Calculated properties

1. Sc-Co-Ni-In compound Sc<sub>6</sub>CoNiIn<sub>4</sub> in I4/mmm: DFT-r2SCAN density of states within about 0.4 eV of the Fermi level 0.539 states/eV per atom, spin polarisation near the Fermi level -16.40 %, largest spin moment on one atom 1.572 μB, energy of mixing from Sc3CoIn2 and Sc3NiIn2 in the P4/mmm structure 9.625 meV/atom
2. Ti5Rh in P4/mmm, W substituting for Ti (next to 1 Rh and 12 Ti), 1 in 20: DFT (LDA) density of states within about 0.4 eV of the Fermi level 1.361 states/eV per atom
3. Bi<sub>2</sub>O<sub>2</sub>Te in I4/mmm, point defect Lu<sub>Bi</sub>, 1 in 10: DFT-PBEsol density of states within about 0.4 eV of the Fermi level 0.050 states/eV per atom
4. NaHClBr(010) surface in Cm, 8.8 Å film: DFT-PBEsol calculated band gap 4.70 eV
5. Ag4SnBi in F-43m, neutral H interstitial, 24-atom cell: DFT-r2SCAN density of states within about 0.4 eV of the Fermi level 0.312 states/eV per atom
6. Sc<sub>2</sub>InAl<sub>2</sub>N<sub>5</sub> (scandium indium aluminum nitride) in I4mm, point defect Y<sub>Sc</sub> (site 2 of 2), 1 in 10: DFT (LDA) (remark: doubtful: the cells may differ in a second way, such as a distortion that only some of them made, so their differences needn't come from the stated change) calculated widest gap near the Fermi level 0.782 eV, calculated gap between filled and empty levels 0.782 eV
7. Ta-Ru-Cu compound TaRuCu<sub>2</sub> in I4/mmm: PET-MAD-S 1.6 (machine-learned potential) elastic constant C44 114.5 GPa, Poisson's ratio (Hill average) 0.375, longitudinal speed of sound in a polycrystal 4.550 km/s, transverse speed of sound in a polycrystal 2.035 km/s, elastic Debye temperature 286.2 K
8. Mg-Sc-Cu compound MgSc<sub>5</sub>Cu<sub>6</sub> in Immm: r2SCAN+rVV10 density of states within about 0.4 eV of the Fermi level 0.636 states/eV per atom
9. fischesserite Ag<sub>3</sub>AuSe<sub>2</sub>, point defect Sb<sub>Se</sub>, 1 in 8: DFT-r2SCAN lattice constant a 10.06 Å, mean distance from the doped site to its 7 nearest neighbours 2.815 Å, change in volume per atom 0.974 %
10. 1T-TaS<sub>2</sub>, point defect Hf<sub>Ta</sub>, 1 in 9: DFT-r2SCAN (remark: doubtful: it includes the strain energy of another functional's geometry) substitution energy -1.59 eV
11. SrPb<sub>3</sub>Cu<sub>2</sub>O<sub>4</sub>F<sub>4</sub> in Amm2: DFT-r2SCAN calculated band gap 0.00 eV
12. MgY<sub>2</sub>Rh<sub>4</sub>P<sub>3</sub> (magnesium yttrium rhodium phosphide) in C222, point defect Sb<sub>P</sub> (8-fold site), 1 in 9: DFT-r2SCAN substitution energy 0.40 eV
13. In5PAs4 in I4/mmm: MS0 (remark: doubtful: it includes the strain energy of another functional's geometry) formation energy -0.01 eV per atom
14. LaPd8In2 in P-1, (010) surface, 6.2 Å film: r2SCAN+SOC (remark: doubtful) density of states within about 0.2 eV of the Fermi level 0.341 states/eV per atom
15. Cu-In-Sn compound CuInSn, (101)-oriented slab, about 11 Å thick ({111} on the underlying cubic axes): DFT-r2SCAN (remark: doubtful) density of states within about 0.2 eV of the Fermi level 0.364 states/eV per atom
16. Cs<sub>2</sub>K<sub>4</sub>IBr<sub>5</sub> in Cmmm: MS-PBEl (remark: doubtful: it includes the strain energy of another functional's geometry) formation energy -1.77 eV per atom
17. Hf<sub>2</sub>NbVN<sub>4</sub> (hafnium niobium vanadium nitride) in Cm, (010) surface plane, 7.8 Å film: rMS-RPBEl work function 3.30 eV
18. Ni-Au-Cu-Ag compound Ni<sub>4</sub>Au<sub>2</sub>Cu<sub>2</sub>Ag in Cm: DFT-r2SCAN calculated band gap 0.00 eV
19. In<sub>7</sub>GaSe<sub>7</sub>S in Pm, neutral point defect V<sub>In</sub> (site 2 of 7), 32-atom cell: HSE06+D3(BJ) calculated widest gap near the Fermi level 1.295 eV, calculated gap between filled and empty levels 0.000 eV
20. InGaAsP in P1: DFT-PBEsol formation energy -0.19 eV per atom
21. CsCuF<sub>3</sub> (cesium copper fluoride) in I4/mcm: HSE03 volume 17.4 Å³ per atom
22. Nb-Rh compound NbRh in P4/mmm, point defect Pd<sub>Rh</sub>, 12.5% Pd: DFT-r2SCAN density of states within about 0.4 eV of the Fermi level 0.801 states/eV per atom
23. ScAgAs<sub>2</sub> (scandium silver arsenide), (101)-oriented slab, about 11 Å thick (on the ordered crystal's own axes): DFT-PBEsol lattice constant a 3.847 Å, lattice constant b 10.44 Å, mean distance to the nearest neighbour 2.662 Å, height between the outermost atoms 9.549 Å
24. Mg<sub>2</sub>ZrO<sub>4</sub> (magnesium zirconium oxide) in C2/m: DFT-HSE06 calculated band gap 5.58 eV